Calculated properties

| Compound | Symmetry | System | Theory | Energy of formation [eV/atom] | observed |
|---|---|---|---|---|---|
| ZrHf$_2$UN$_4$ | No. 164 | - | r²SCAN | -1.8 | - |
| CrRb$_2$F$_6$ | No. 139 | - | GGA-PBE | -2.8 | - |
| KCuBe2As2 | R-3m | - | HSE06+D3 | -0.2 | - |
| SnTiS$_3$ | No. 11 | - | r²SCAN+rVV10 | -1.1 | - |
| Mo$_2$TaN$_3$ | No. 187 | - | GGA-PBE | -0.6 | - |
| PdNa$_2$S$_2$ | No. 36 | - | GGA-PBE | -0.9 | - |
| Ce2CoIn8 | P4/mmm | - | GGA-PBE | -0.3 | - |
| rhodium(III) oxide (Rh$_2$O$_3$) | No. 36 | no spin | r²SCAN | -0.7 | Rh2O3 (phase not stated): formation enthalpy = -91.5 kcal/mol (298 K) |
| FeLaO$_4$ | No. 141 | - | GGA-PBE | -2.1 | - |
| manganese oxyhydroxide (MnO(OH)) | No. 43 | - | r²SCAN+U | -1.7 | MnO(OH) (monoclinic, P21/c): formation enthalpy = -577 kJ/mol (298 K) |
| sodium manganese dioxide (NaMnO$_2$) | No. 141 | - | r²SCAN+U+rVV10 | -2.0 | - |
| V$_5$TlS$_8$ | No. 12 | - | GGA-PBEsol | -1.0 | - |
| double perovskite TbKCs$_2$Cl$_6$ | - | - | r²SCAN0 | -2.5 | - |
| OsTi$_2$ | No. 139 | - | r²SCAN+rVV10 | -0.5 | - |
| GdFe4Ga2Al6 | Immm | - | r²SCAN | -0.3 | - |
| CrNaCs$_2$Cl$_6$ | No. 225 | - | r²SCAN+rVV10 | -2.1 | - |
| NiSc$_3$CaSi$_5$ | No. 59 | - | r²SCAN | -0.8 | - |
| LiAl(CO3)2 | R-3 | - | r²SCAN+rVV10 | -2.1 | - |
| ZnGeAsP | No. 24 | - | r²SCAN | -0.3 | - |
| Li5Cu2Al | P4mm | - | GGA-PBE | -0.1 | - |
| ZrTiN2Cl2 | Pmm2 | - | r²SCAN+rVV10 | -2.0 | - |
| Co$_4$HoB$_4$ | No. 137 | - | GGA-PBE | -0.5 | - |
| Ni$_8$O$_9$ | No. 12 | - | r²SCAN+U | -1.1 | - |
| PaYBa$_2$O$_6$ | No. 225 | - | HSE | -3.5 | - |